Calculated properties

a dielectric-dependent hybrid + spin-orbit coupling gives the PbSnO3/SrSnO3 heterojunction, (001) orientation, at the in-plane lattice constant of Ba0.5Pb0.5Hf0.75Ti0.25O3 a hole barrier from the first layer into the second of 1.06 eV, a theoretical first layer's gap of 3.05 eV and a theoretical second layer's gap of 4.06 eV.
HSE06 + spin-orbit coupling gives the GeSn (Sn content 6.25%)/AlGaAs (Al content 43.75%) heterojunction, (110) orientation, at the in-plane lattice constant of GaAs a hole barrier from the first layer into the second of 1.02 eV, a theoretical first layer's gap of 0.483 eV and a theoretical second layer's gap of 1.92 eV.